Calculated properties

We ran HISS on MnNiPdS6 [P312] (remark: not the ground state) and found that its largest atomic spin magnetic moment is 3.480 μ_B.
We ran HSE on Mn5SSe3Te [R3m] (remark: not the ground state) and found that its largest atomic spin magnetic moment is 4.622 μ_B.